Simulation summary

Formula, Symmetry, Case, Theory, Remark, Result
2H-AlN, -, "interstitial oxygen (O(i)), μ_tot(q = +1) = 1 μB, μ_tot(q = 0) = 0 μB", DFT (r2SCAN), the same atoms are lower as another defect; from an extrapolated curve; such values missed their lab check, "lattice relaxation energy in charge state +1, starting from the relaxed structure of charge state 0 1.17 eV; SHR in charge state +1, from the geometry of charge state 0 27"
alpha-quartz SiO2, P3_221, "interstitial lithium adjacent to a carbon-for-oxygen substitution (Li(i)–C(O)), total magnetic moment 1 μB for q = +2 and 2 μB for q = +1, metastable configuration at q = +2", DFT (r2SCAN), one charge is never the lowest (negative U); it has rearranged away from the named sites; the pair isn't bound at some charges; from an extrapolated curve; such values missed their lab check, "lattice relaxation energy in charge state +2, starting from the relaxed structure of charge state +1 1.31 eV"
wurtzite GaN, P6_3mc, "interstitial hydrogen adjacent to an oxygen-for-nitrogen substitution (H(i)–O(N)), total magnetic moment 0 μB for q = +2 and 1 μB for q = +1, metastable configuration at q = +2", DFT (r2SCAN), one charge is never the lowest (negative U); the pair isn't bound at some charges; such values missed their lab check, "lattice relaxation energy in charge state +2, starting from the relaxed structure of charge state +1 1.01 eV; SHR in charge state +2, from the geometry of charge state +1 38; 1D effective phonon energy ħΩ, charge +2, +2/+1 CCD 24 meV; 1D effective phonon energy ħΩ, charge +1, +2/+1 CCD 23 meV; 0 K emission peak width (FWHM) for capture of a VBM hole by the +1 charge state 0.42 eV"
Si-I, -, "interstitial fluorine adjacent to substitutional zinc (F(i)–Zn(Si)), μ_tot(q = 0) = 1 μB, μ_tot(q = -1) = 0 μB", HISS, such values missed their lab check, "lattice relaxation energy in charge state 0, starting from the relaxed structure of charge state -1 0.21 eV; SHR in charge state 0, from the geometry of charge state -1 10; 1D effective phonon energy ħΩ, charge 0, 0/-1 CCD 20 meV; lattice relaxation energy in charge state -1, starting from the relaxed structure of charge state 0 0.26 eV; SHR in charge state -1, from the geometry of charge state 0 11; 1D effective phonon energy ħΩ, charge -1, 0/-1 CCD 25 meV"
bixbyite In2O3, Ia-3, "gold-for-indium substitution (Au(In)), In site with O coordination number 6 and average bond distance 2.19 Å, supercell moment 1 μB for charge +1, 0 μB for charge 0, metastable atomic arrangement for charge +1", HISS, one charge is never the lowest (negative U); such values missed their lab check, "lattice relaxation energy in charge state +1, starting from the relaxed structure of charge state 0 0.98 eV; SHR in charge state +1, from the geometry of charge state 0 28; 1D effective phonon energy ħΩ, charge +1, +1/0 CCD 30 meV; lattice relaxation energy in charge state 0, starting from the relaxed structure of charge state +1 1.24 eV; SHR in charge state 0, from the geometry of charge state +1 39; 1D effective phonon energy ħΩ, charge 0, +1/0 CCD 28 meV"
polar orthorhombic HfO2, Pca2_1, "tungsten-for-hafnium substitution (W(Hf)), μ_tot(q = -2) = 2 μB, μ_tot(q = -3) = 1 μB", HISS, one charge is never the lowest (negative U); such values missed their lab check, "lattice relaxation energy in charge state -2, starting from the relaxed structure of charge state -3 1.41 eV; SHR in charge state -2, from the geometry of charge state -3 64; 1D effective phonon energy ħΩ, charge -2, -2/-3 CCD 19 meV; lattice relaxation energy in charge state -3, starting from the relaxed structure of charge state -2 1.47 eV; SHR in charge state -3, from the geometry of charge state -2 71; 1D effective phonon energy ħΩ, charge -3, -2/-3 CCD 17 meV"
hexagonal La2O3, P-3m1, "Cr on La's site, net spin 2 μB at charge +1 and 3 μB at charge 0", HISS, such values missed their lab check, "lattice relaxation energy in charge state +1, starting from the relaxed structure of charge state 0 1.76 eV; SHR in charge state +1, from the geometry of charge state 0 39; 1D effective phonon energy ħΩ, charge +1, +1/0 CCD 42 meV; lattice relaxation energy in charge state 0, starting from the relaxed structure of charge state +1 1.82 eV; SHR in charge state 0, from the geometry of charge state +1 45; 1D effective phonon energy ħΩ, charge 0, +1/0 CCD 38 meV"
4H-SiC, -, "vacancy on the silicon sublattice adjacent to a boron-for-carbon substitution (V(Si)–B(C)), hk pair with h on the C sublattice and k on the Si sublattice, net magnetic moment 1 μB when the charge is -2 and 0 μB when it is -3", DFT (r2SCAN), the same atoms are lower as another defect; such values missed their lab check, "lattice relaxation energy in charge state -2, starting from the relaxed structure of charge state -3 0.27 eV; SHR in charge state -2, from the geometry of charge state -3 3.6; 1D effective phonon energy ħΩ, charge -2, -2/-3 CCD 63 meV; lattice relaxation energy in charge state -3, starting from the relaxed structure of charge state -2 0.30 eV; SHR in charge state -3, from the geometry of charge state -2 3.8; 1D effective phonon energy ħΩ, charge -3, -2/-3 CCD 67 meV"
zinc-blende GaP, -, "vacancy on the phosphorus sublattice (V(P)), μ_tot(q = +1) = 0 μB, μ_tot(q = 0) = 1 μB", DD-r2SCAN, one charge is never the lowest (negative U); such values missed their lab check, "lattice relaxation energy in charge state +1, starting from the relaxed structure of charge state 0 0.46 eV; SHR in charge state +1, from the geometry of charge state 0 35; 1D effective phonon energy ħΩ, charge +1, +1/0 CCD 13 meV; lattice relaxation energy in charge state 0, starting from the relaxed structure of charge state +1 0.35 eV; SHR in charge state 0, from the geometry of charge state +1 29; 1D effective phonon energy ħΩ, charge 0, +1/0 CCD 11 meV"
monoclinic InGaZnO4, P2/m, "zinc-on-gallium antisite defect adjacent to a tin-for-gallium substitution (Zn(Ga)–Sn(Ga)), cation-ordered structure, total magnetic moment 1 μB for q = +1 and 0 μB for q = 0", DFT (r2SCAN), one charge would lose its carrier to a band; depends on the cell's size; from an extrapolated curve; such values missed their lab check, "lattice relaxation energy in charge state +1, starting from the relaxed structure of charge state 0 0.30 eV; SHR in charge state +1, from the geometry of charge state 0 5.3"
beta-Si3N4, P6_3/m, "interstitial oxygen adjacent to a phosphorus-for-silicon substitution (O(i)–P(Si)), total magnetic moment 1 μB for q = -2 and 0 μB for q = -3, metastable configuration at q = -2", DFT (r2SCAN), it has rearranged away from the named sites; one charge is never the lowest (negative U); such values missed their lab check, "lattice relaxation energy in charge state -2, starting from the relaxed structure of charge state -3 0.99 eV; SHR in charge state -2, from the geometry of charge state -3 17; 1D effective phonon energy ħΩ, charge -2, -2/-3 CCD 51 meV; lattice relaxation energy in charge state -3, starting from the relaxed structure of charge state -2 1.33 eV; SHR in charge state -3, from the geometry of charge state -2 22; 1D effective phonon energy ħΩ, charge -3, -2/-3 CCD 55 meV"
zincite (ZnO), -, "lead-for-zinc substitution (Pb(Zn)), μ_tot(q = +2) = 0 μB, μ_tot(q = +1) = 1 μB", hybrid DFT (HSE06), such values missed their lab check, "lattice relaxation energy in charge state +2, starting from the relaxed structure of charge state +1 0.89 eV; SHR in charge state +2, from the geometry of charge state +1 18; 1D effective phonon energy ħΩ, charge +2, +2/+1 CCD 46 meV; lattice relaxation energy in charge state +1, starting from the relaxed structure of charge state +2 0.84 eV; SHR in charge state +1, from the geometry of charge state +2 19; 1D effective phonon energy ħΩ, charge +1, +2/+1 CCD 40 meV"
β-Ga2O3, C2/m, "potassium-for-gallium substitution (K(Ga)), gallium site having 6 oxygen neighbours, mean distance 2.00 Å, excess of spin-up over spin-down worth 1 μB at charge +1 and 0 μB at charge 0", hybrid DFT (HSE06), the same atoms are lower as another defect; such values missed their lab check, "lattice relaxation energy in charge state +1, starting from the relaxed structure of charge state 0 1.06 eV; SHR in charge state +1, from the geometry of charge state 0 27; 1D effective phonon energy ħΩ, charge +1, +1/0 CCD 32 meV; lattice relaxation energy in charge state 0, starting from the relaxed structure of charge state +1 1.30 eV; SHR in charge state 0, from the geometry of charge state +1 30; 1D effective phonon energy ħΩ, charge 0, +1/0 CCD 39 meV"
α-Al2O3, R-3c, "F on O's site next to a vacancy of O, net spin 1 μB at charge +2 and 0 μB at charge +1", DFT (r2SCAN), the pair isn't bound at some charges; such values missed their lab check, "lattice relaxation energy in charge state +2, starting from the relaxed structure of charge state +1 1.64 eV; SHR in charge state +2, from the geometry of charge state +1 27; 1D effective phonon energy ħΩ, charge +2, +2/+1 CCD 54 meV; lattice relaxation energy in charge state +1, starting from the relaxed structure of charge state +2 1.59 eV; SHR in charge state +1, from the geometry of charge state +2 26; 1D effective phonon energy ħΩ, charge +1, +2/+1 CCD 53 meV"
HfZrO4, Pc, "La on Zr's site next to a vacancy of O, on the O site with 1 Hf + 2 Zr neighbours at a mean 2.11 Å, net spin 1 μB at charge -2 and 0 μB at charge -3", DD-r2SCAN, one charge is never the lowest (negative U); such values missed their lab check, "lattice relaxation energy in charge state -2, starting from the relaxed structure of charge state -3 0.83 eV; SHR in charge state -2, from the geometry of charge state -3 26; 1D effective phonon energy ħΩ, charge -2, -2/-3 CCD 24 meV; lattice relaxation energy in charge state -3, starting from the relaxed structure of charge state -2 0.75 eV; SHR in charge state -3, from the geometry of charge state -2 22; 1D effective phonon energy ħΩ, charge -3, -2/-3 CCD 24 meV"
fluorite CaF2, -, "vacancy on the fluorine sublattice (V(F)), μ_tot(q = 0) = 1 μB, μ_tot(q = -1) = 0 μB", HISS, such values missed their lab check, "lattice relaxation energy in charge state 0, starting from the relaxed structure of charge state -1 1.33 eV; SHR in charge state 0, from the geometry of charge state -1 30; 1D effective phonon energy ħΩ, charge 0, 0/-1 CCD 37 meV; lattice relaxation energy in charge state -1, starting from the relaxed structure of charge state 0 1.25 eV; SHR in charge state -1, from the geometry of charge state 0 28; 1D effective phonon energy ħΩ, charge -1, 0/-1 CCD 37 meV"
rutile SnO2, P42/mnm, "Bi on Sn's site, net spin 0 μB at charge +1 and 1 μB at charge 0", DFT (r2SCAN), such values missed their lab check, "lattice relaxation energy in charge state +1, starting from the relaxed structure of charge state 0 0.82 eV; SHR in charge state +1, from the geometry of charge state 0 13; 1D effective phonon energy ħΩ, charge +1, +1/0 CCD 56 meV; 1D effective phonon energy ħΩ, charge 0, +1/0 CCD 50 meV; 0 K emission peak width (FWHM) for capture of a VBM hole by the 0 charge state 0.53 eV"
monoclinic ZrO2, -, "carbon-for-oxygen substitution (C(O)), O site with Zr coordination number 4 and average bond distance 2.21 Å, supercell moment 0 μB for charge 0, 1 μB for charge -1, metastable atomic arrangement for charge 0", hybrid DFT (HSE06), one charge is never the lowest (negative U); a lower electronic state was found; such values missed their lab check, "lattice relaxation energy in charge state 0, starting from the relaxed structure of charge state -1 1.64 eV"
rock-salt MgO, -, "osmium-for-magnesium substitution (Os(Mg)), μ_tot(q = +2) = 2 μB, μ_tot(q = +1) = 1 μB", DD-r2SCAN, such values missed their lab check, "lattice relaxation energy in charge state +2, starting from the relaxed structure of charge state +1 1.24 eV; SHR in charge state +2, from the geometry of charge state +1 15; 1D effective phonon energy ħΩ, charge +2, +2/+1 CCD 80 meV; lattice relaxation energy in charge state +1, starting from the relaxed structure of charge state +2 1.25 eV; SHR in charge state +1, from the geometry of charge state +2 15; 1D effective phonon energy ħΩ, charge +1, +2/+1 CCD 78 meV"